DFT results

When a Pd-for-Co substitution (PdCo) in TiTaRuCo in Pmmm (substitution level 1/8) is calculated with HSE06 (remark: doubtful: it includes the strain energy of another functional's geometry), the substitution energy is 0.64 eV. When a Te-for-I substitution (TeI) (site 1 of 2) in ordered Rb0.5K0.5SrI3 in R3 (substitution level 1/18) is calculated with r²SCAN, the substitution energy is 2.38 eV. We ran r²SCAN on a Zn-for-Cd substitution (ZnCd) in Cd2MnSbO6 in C2/m (substitution level 1/8) (remark: not the ground state) and found that its substitution energy is -0.17 eV. When a Sb-for-Pd substitution (SbPd) in CsCl-type PdAl (substitution level 1/16) is calculated with LDA (remark: doubtful: it includes the strain energy of another functional's geometry), the substitution energy is 3.53 eV. When an I-for-Cl substitution (ICl) in CaYO2Cl in C2/m (substitution level 1/6) is calculated with TM (remark: doubtful: it includes the strain energy of another functional's geometry), the substitution energy is 1.05 eV. We ran TM on a P-for-Te substitution (PTe) (site 2 of 3) in Sb4Te3 in C2/m (substitution level 1/18) (remark: doubtful: it includes the strain energy of another functional's geometry) and found that its substitution energy is 0.69 eV. We ran MACE-MPA-0+D3(BJ) (machine-learned potential) on a Pr-for-La substitution (PrLa) in orthorhombic lanthanum gallium oxide (substitution level 1/8) and found that its substitution energy is 0.32 eV. When an As-for-Ta substitution (AsTa) in Ta2O5 (ditantalum pentoxide) in Cmmm (substitution level 1/12) is calculated with r²SCAN (remark: doubtful: it includes the strain energy of another functional's geometry), the substitution energy is 7.28 eV. When Al substituting for Mn (site 2 of 2) in MnBi2S4 in P-1 (1 in 4) is calculated with LDA (remark: not the ground state; doubtful: it includes the strain energy of another functional's geometry), the substitution energy is -0.86 eV. When a F-for-O substitution (FO) (site 2 of 8) in Ga3AlSiO8 in Cm (substitution level 1/16) is calculated with SevenNet-0 (machine-learned potential), the substitution energy is 0.72 eV. When a Na-for-Mg substitution (NaMg) (site 1 of 2) in Mg2SiO4 (dimagnesium silicate) in P-3m1 (substitution level 1/12) is calculated with vdW-DF-cx (remark: doubtful: it includes the strain energy of another functional's geometry), the substitution energy is 4.29 eV. When Al substituting for Ge in Ti2Ge in I4/mcm (1 in 8) is calculated with TM (remark: doubtful: it includes the strain energy of another functional's geometry), the substitution energy is 1.36 eV. We ran LDA on a Br-for-S substitution (BrS) in a sheet of TaSSe (substitution level 1/12) (remark: doubtful: it includes the strain energy of another functional's geometry) and found that its substitution energy is -0.43 eV. We ran LDA on a Si-for-Sb substitution (SiSb) in CsNaSb in I4/mmm (substitution level 1/10) (remark: doubtful: it includes the strain energy of another functional's geometry) and found that its substitution energy is 1.93 eV. We ran MACE-MPA-0 (machine-learned potential) on a Lu-for-Sc substitution (LuSc) (next to 5 As and 1 Te) in Sc4As3Te in Cmmm (substitution level 1/16) and found that its substitution energy is -0.18 eV. We ran r²SCAN on Sr substituting for Ba in BaCoSi2 in Pmmn (1 in 8) and found that its substitution energy is 0.07 eV. When a Ca-for-Lu substitution (CaLu) in LuCuSi in P6_3/mmc (substitution level 1/8) is calculated with PET-MAD-S 1.6 (machine-learned potential), the substitution energy is 0.90 eV. We ran r2SCAN-L on an In-for-Ga substitution (InGa) in Ca3GaO in Pm-3m (substitution level 1/8) (remark: doubtful: it includes the strain energy of another functional's geometry) and found that its substitution energy is -0.18 eV. When N substituting for S (site 3 of 5) in Zr3Ti2S10 in P-1 (1 in 20) is calculated with PET-OMat-S+D3(BJ) (machine-learned potential), the substitution energy is 1.27 eV. When a Mo-for-Pt substitution (MoPt) (site 3 of 3) in PtS (platinous sulfide) in P4_2/m (substitution level 1/16) is calculated with r²SCAN, the substitution energy is 1.15 eV. When a Li-for-Mo substitution (LiMo) in Mo2GaC MAX phase (substitution level 1/16) is calculated with r2SCAN-L (remark: doubtful: it includes the strain energy of another functional's geometry), the substitution energy is -0.45 eV. We ran HSE06 on a Pb-for-Ga substitution (PbGa) in LaPd4Ga in Cmmm (substitution level 1/6) and found that its substitution energy is 1.24 eV. We ran GGA-PBEsol on a vanadium-for-Nb substitution in Nb6RhAu in Pm-3 (substitution level 1/24) and found that its substitution energy is 0.20 eV. When Fe substituting for Ge in Cr3Ge in Pm-3n (1 in 8) is calculated with GGA-PBEsol, the substitution energy is 1.00 eV. We ran optPBE-vdW on Zn substituting for Cr in Na3CrH6 in R-3 (1 in 7) (remark: doubtful: it includes the strain energy of another functional's geometry) and found that its substitution energy is 2.42 eV. We ran MS1 on Y substituting for Ti in B11 TiAu in P4/nmm (1 in 16) (remark: doubtful: it includes the strain energy of another functional's geometry) and found that its substitution energy is 0.82 eV. When a Se-for-Bi substitution (SeBi) (3-fold site) in BiAt in C2/m (substitution level 1/12) is calculated with PET-MAD-S 1.6+D3(BJ) (machine-learned potential), the substitution energy is -0.38 eV. When Sb substituting for Te (site 1 of 3) in Zn7S4Te3 in R3m (1 in 9) is calculated with HSE06 (remark: doubtful: it includes the strain energy of another functional's geometry), the substitution energy is 1.64 eV. When a vanadium-for-Ti substitution in TiNb2Cu in P4mm (substitution level 1/8) is calculated with PET-OMat-S (machine-learned potential), the substitution energy is 0.39 eV. We ran PET-OMAD-S (machine-learned potential) on I substituting for Te (site 2 of 3) in Sb4Se3Te3 in Cm (1 in 9) (remark: doubtful: it includes the strain energy of another functional's geometry) and found that its substitution energy is -0.15 eV. When a Si-for-Ag substitution (SiAg) in Ti2Ag in I4/mmm (substitution level 1/9) is calculated with PET-OMat-S (machine-learned potential), the substitution energy is -0.66 eV. We ran optB88-vdW on Fe substituting for Ni in Ni4AgIn in F-43m (1 in 16) (remark: doubtful: it includes the strain energy of another functional's geometry) and found that its substitution energy is 0.25 eV.